{"formula": "Ca3Sr2Ba", "sg": "P4/mmm", "xc": "PET-MAD-S 1.6 (machine-learned potential)", "remark": "doubtful: it relaxed to a cell whose proportions differ from the given one's by over 8%", "ΔH_f [eV atom⁻¹]": 0.0}
{"formula": "SiAsS", "sg": "P-1", "case": "ultrathin sheet, 1 layer", "xc": "LDA", "remark": "doubtful: it includes the strain energy of another functional's geometry", "ΔH_f [eV atom⁻¹]": -0.3}
{"formula": "TiAl3Cu12", "sg": "Fmm2", "xc": "PBEsol", "ΔH_f [eV atom⁻¹]": -0.2}
{"formula": "PtF3", "sg": "P321", "xc": "PET-MAD-S 1.6 (machine-learned potential)", "ΔH_f [eV atom⁻¹]": -1.3}
{"formula": "Ag2AsSe3", "sg": "Imm2", "xc": "SG4", "remark": "doubtful: it includes the strain energy of another functional's geometry", "ΔH_f [eV atom⁻¹]": 0.0}
{"formula": "PtTa2", "sg": "I4/mmm", "xc": "r2SCAN", "ΔH_f [eV atom⁻¹]": -0.5}
{"formula": "PdBaGe2", "sg": "R-3m", "xc": "LDA", "remark": "doubtful: it includes the strain energy of another functional's geometry", "ΔH_f [eV atom⁻¹]": -0.7}
{"formula": "Cu4Ag", "sg": "C2/m", "xc": "r2SCAN", "ΔH_f [eV atom⁻¹]": 0.1}
{"formula": "Cd3Zn2Se5", "sg": "Cm", "xc": "PBEsol", "ΔH_f [eV atom⁻¹]": -0.6}
{"formula": "PbLa2Ge2", "sg": "P4/mbm", "xc": "PET-MAD-S 1.6 (machine-learned potential)", "ΔH_f [eV atom⁻¹]": -0.9}
{"formula": "TaSi7C8", "sg": "R3m", "xc": "BEEF-vdW", "remark": "doubtful: it includes the strain energy of another functional's geometry", "ΔH_f [eV atom⁻¹]": -0.2}
{"formula": "Mo4V5", "sg": "I4/mmm", "xc": "r²SCAN+D3(BJ)-ATM", "ΔH_f [eV atom⁻¹]": -0.1}
{"formula": "Pd2K4H6BrCl", "sg": "Imm2", "xc": "LDA", "remark": "doubtful: it includes the strain energy of another functional's geometry", "ΔH_f [eV atom⁻¹]": -0.8}
{"formula": "AgNCO", "sg": "P21/m", "xc": "r2SCAN", "remark": "doubtful: it includes the strain energy of another functional's geometry", "ΔH_f [eV atom⁻¹]": -0.3, "measured": "formation enthalpy -88.3 kJ/mol (298.15 K)"}
{"formula": "Ni7Fe2Y2La", "sg": "C2", "xc": "PBEsol", "ΔH_f [eV atom⁻¹]": -0.3}
{"formula": "Zr6TiVN2", "sg": "Cm", "xc": "PBEsol", "ΔH_f [eV atom⁻¹]": -0.7}